1. Be<sub>3</sub>Hg<sub>5</sub>S<sub>7</sub>Se [P3m1, trigonal]: HSE06 (remark: doubtful: it includes the strain energy of another functional's geometry) E<sub>f</sub> -0.41 eV/atom
2. AlGa<sub>3</sub>La<sub>12</sub> [P4/mmm, tetragonal]: r2SCAN E<sub>f</sub> -0.29 eV/atom
3. La<sub>3</sub>Mg<sub>4</sub>Y [P4/mmm, tetragonal]: r2SCAN E<sub>f</sub> -0.12 eV/atom
4. TiAu8 [I4/mmm]: r2SCAN E<sub>f</sub> -0.11 eV/atom
5. Al<sub>2</sub>Hf<sub>6</sub>Pt [P-62m, hexagonal]: LAK (remark: doubtful: it includes the strain energy of another functional's geometry) E<sub>f</sub> -0.53 eV/atom
6. C<sub>2</sub>GeHf<sub>3</sub> [P6<sub>3</sub>/mmc, hexagonal]: BEEF-vdW E<sub>f</sub> -0.92 eV/atom
7. CdCuGaHgSe<sub>4</sub> [I-4, tetragonal]: PET-OMAD-S (machine-learned potential) E<sub>f</sub> -0.40 eV/atom
8. Ga<sub>2</sub>In<sub>5</sub>PSb<sub>6</sub> [R3m, rhombohedral]: r2SCAN E<sub>f</sub> -0.23 eV/atom
9. Pb<sub>4</sub>Se<sub>4</sub>SnTe [R3m, rhombohedral]: rev-vdW-DF2 E<sub>f</sub> -0.52 eV/atom
10. Pb6SnS3Se4 [Cm]: r2SCAN (remark: doubtful: it includes the strain energy of another functional's geometry) E<sub>f</sub> -0.63 eV/atom
11. GeHfRu [P-6m2, hexagonal]: PBEsol E<sub>f</sub> -0.58 eV/atom
12. Sn<sub>5</sub>Zn<sub>3</sub> [Pmmm, orthorhombic]: r2SCAN E<sub>f</sub> 0.26 eV/atom